Calculated properties

compound & system & method & remark & result \\
\hline
pristine monoclinic HfO$_{2}$(001) & C atom (bonded to O, and to O and Hf of the surface) of intact adsorbed CO, adsorbed at an areal density of 0.95/nm² & HSE06 ΔSCF on r2SCAN+rVV10 geometries & not checked against measurements; the surface is metastable, as it has a lower form; a bond of the surface opens; less sure, as electrons probably drifted into a level that the hole pulls down & core-level C 1s binding-energy shift (relative to C bonded to O in gaseous CO) -3.03 eV \\
bare Al(111) & C atom (in CO; bonded to O, and to Al of the surface) of the adsorbed product of the step Co(C5H5)(CO)* → Co(C5H5)* + CO* (earlier: CoCp(CO)2 dissociates at its bond to CO), coverage 0.91 per nm² & r2SCAN ΔSCF on r2SCAN+rVV10 geometries & not checked against measurements; the product may have lower forms & core-level C 1s binding-energy shift (relative to C bonded to O and Co in gaseous CoCp(CO)2, after adding the adsorbate-free surface's work function) -3.00 eV; initial-state part of the C 1s shift (relative to C bonded to O and Co in gaseous CoCp(CO)2, after adding the adsorbate-free surface's work function) 0.62 eV; final-state (screening) part of the C 1s shift (relative to C bonded to O and Co in gaseous CoCp(CO)2, after adding the adsorbate-free surface's work function) -3.62 eV \\
clean, dimerized Si$_{0.5}$Ge$_{0.5}$(100) with p(2x2) dimer buckling & C atom (in C2H5; bonded to 2 H and C, and to Si of the surface) of reacted GaEt3 (split into C4H10Ga (on Ge) and C2H5 (on Si)), adsorbed at an areal density of 0.82/nm² & PBEsol ΔSCF on r2SCAN+rVV10 geometries & not checked against measurements; one random arrangement of the alloy; other products may be lower & core-level C 1s binding-energy shift (relative to C bonded to 2 H, C and Ga in gaseous GaEt3) -0.73 eV \\
(0001) face of beta-Si$_{3}$N$_{4}$ bearing 6.0 NH$_{2}$ and 6.0 NH species per square nanometre & C atom (in a molecule with no bond to the surface; bonded to 3 H and C; one of 6 alike) of intact adsorbed Mo(NtBu)2(NMe2)2, adsorbed at an areal density of 0.67/nm² & HSE06 ΔSCF on r2SCAN+rVV10 geometries & not checked against measurements & core-level C 1s binding-energy shift (relative to C bonded to 3 H and C in gaseous Mo(NtBu)2(NMe2)2) -0.43 eV \\
Cu$_{2}$O(111) (clean surface) & C atom (in C2H5; bonded to 2 H and C, and to O of the surface) of reacted ZnEt2 (split into C2H5Zn (on Cu and O) and C2H5O (with O from the slab, with no bond to the surface)), adsorbed at an areal density of 0.81/nm² & PBEsol ΔSCF on r2SCAN+rVV10 geometries & not checked against measurements; another termination may be more stable; the surface is metastable, as it has a lower form; includes a rearrangement of the slab; other products may be lower; less sure, as electrons probably drifted into a level that the hole pulls down & core-level C 1s binding-energy shift (relative to C bonded to 2 H, C and Zn in gaseous ZnEt2) 1.65 eV \\
p(2×1)-O/Mo(110) (0.5 ML, threefold hollow) & C atom (bonded to 2 H and 2 C; one of 2 alike) of intact adsorbed BuOH, adsorbed at an areal density of 0.89/nm² & RPBE ΔSCF on r2SCAN+rVV10 geometries & not checked against measurements; the hole is probably overscreened in this small cell & core-level C 1s binding-energy shift (relative to C bonded to 2 H and 2 C in gaseous BuOH, a mean over 2 such atoms, after adding the adsorbate-free surface's work function) -0.22 eV \\
silanol-terminated SiO$_{2}$ (α-cristobalite, (101) face) with 4.9 single ≡Si–OH sites per nm² & C atom (in C2H6GaO3; bonded to 3 H and Ga) of the adsorbed product of the step O-GaMe2* + O3 → O-GaMe(OOOMe)* (earlier: GaMe3 binds at O-H and loses Me as CH4), adsorbed at an areal density of 0.61/nm² & PBEsol ΔSCF on r2SCAN+rVV10 geometries & not checked against measurements; the product may have lower forms & core-level C 1s binding-energy shift (relative to C bonded to 3 H and Ga in gaseous GaMe3) 0.20 eV \\
AlN(0001), with three F for every four top Al atoms & C atom (bonded to 2 H, C and Zn, and to Al of the surface; C-C 1.55 Å, C-Zn 1.98 Å, C-surface Al 2.27 Å) of intact adsorbed ZnEt2, coverage 1.00 per nm² & PBEsol ΔSCF on r2SCAN+rVV10 geometries & not checked against measurements; the slab has an unscreened polarization field; at best metastable, as a reacted form is lower; a bond of the surface opens & core-level C 1s binding-energy shift (relative to C bonded to 2 H, C and Zn in gaseous ZnEt2) 1.45 eV \\
Br–Si(100)(2×1) with one Si–Br bond per dimer atom & C atom (in C2H6Ga; bonded to 3 H and Ga; one of 2 alike) of reacted GaMe3 (split into C2H6BrGa (with Br from the slab, with no bond to the surface) and CH3 (on Si)), adsorbed at an areal density of 0.85/nm² & PBEsol ΔSCF on r2SCAN+rVV10 geometries & not checked against measurements; other products may be lower & core-level C 1s binding-energy shift (relative to C bonded to 3 H and Ga in gaseous GaMe3) -0.57 eV \\
Ru(0001) fully covered with fcc-site H & C atom (in a molecule with no bond to the surface; bonded to 3 H and O; 3.7 Å above the adsorbate-free surface's top heavy atom; one of 3 alike) of intact adsorbed Hf(OMe)4, adsorbed at an areal density of 0.99/nm² & PBEsol ΔSCF on r2SCAN+rVV10 geometries & not checked against measurements; the hole is probably overscreened in this small cell & core-level C 1s binding-energy shift (relative to C bonded to 3 H and O in gaseous Hf(OMe)4, after adding the adsorbate-free surface's work function) -1.03 eV \\
hydroxylated monoclinic ZrO2(-111), with 4.5 bridging OH per nm² & C atom (bonded to H, N and C, and to Zr of the surface) of intact adsorbed pyrrole, coverage 0.75 per nm² & r2SCAN ΔSCF on r2SCAN+rVV10 geometries & not checked against measurements & core-level C 1s binding-energy shift (relative to C bonded to H, N and C in gaseous pyrrole) -1.00 eV; initial-state part of the C 1s shift (relative to C bonded to H, N and C in gaseous pyrrole) 0.29 eV; final-state (screening) part of the C 1s shift (relative to C bonded to H, N and C in gaseous pyrrole) -1.29 eV \\
p(2×1)-O/W(110) (0.5 ML, threefold hollow) & C atom (in C2H6N; bonded to 3 H and N; one of 2 alike) of the adsorbed product of the step SiMe3(NMe2) → SiMe3* + NMe2*, adsorbed at an areal density of 0.88/nm² & PBEsol ΔSCF on r2SCAN+rVV10 geometries & not checked against measurements; the product may have lower forms & core-level C 1s binding-energy shift (relative to C bonded to 3 H and N in gaseous SiMe3(NMe2), after adding the adsorbate-free surface's work function) -0.83 eV \\
amorphous InGaZnO$_{4}$ with a surface OH density of 6.9 nm⁻² & C atom (bonded to 2 H, N and C) of intact adsorbed (3-dimethylaminopropyl)dimethylindium, adsorbed at an areal density of 0.86/nm² & HSE06 ΔSCF on r2SCAN+rVV10 geometries & not checked against measurements; one small patch, and a learned potential made the glass; the surface is metastable, as it has a lower form; partly dissociated, with a bond stretched by over 18%; a bond of the surface opens & core-level C 1s binding-energy shift (relative to C bonded to 2 H, N and C in gaseous InMe2(dmp)) -1.00 eV \\
TiN(111), with a full layer of NH in the places of the next N & C atom (bonded to 3 H and Al; one of 2 alike) of intact adsorbed AlMe2(OiPr), coverage 1.08 per nm² & RPBE ΔSCF on r2SCAN+rVV10 geometries & not checked against measurements; an idealized termination; the hole is probably overscreened in this small cell & core-level C 1s binding-energy shift (relative to C bonded to 3 H and Al in gaseous AlMe2(OiPr), after adding the adsorbate-free surface's work function) -3.26 eV \\
gaseous 1,3-cyclohexadiene (chd) & C atom (bonded to H and 2 C; C-C 1.34 to 1.46 Å; one of 2 alike), free gas-phase molecule & CCSD(T) with a fixed core hole on r2SCAN+rVV10 geometries & - & core-level C 1s binding-energy shift (relative to C bonded to 4 H in gaseous CH4) -0.55 eV \\
hydroxylated (0001) surface of α-Al$_{2}$O$_{3}$ with OH coverages of 5.1 nm⁻² (terminal) and 5.1 nm⁻² (bridging) & C atom (in C9H17N2Zr; bonded to 3 H and N; one of 4 alike) of the adsorbed product of the step O-H* + ZrCp(NMe2)3 → O-Zr(C5H5)(NMe2)2* + HNMe2, adsorbed at an areal density of 0.73/nm² & r2SCAN ΔSCF on r2SCAN+rVV10 geometries & not checked against measurements; the product may have lower forms & core-level C 1s binding-energy shift (relative to C bonded to 3 H and N in gaseous ZrCp(NMe2)3) 0.86 eV; initial-state part of the C 1s shift (relative to C bonded to 3 H and N in gaseous ZrCp(NMe2)3) 1.40 eV; final-state (screening) part of the C 1s shift (relative to C bonded to 3 H and N in gaseous ZrCp(NMe2)3) -0.54 eV \\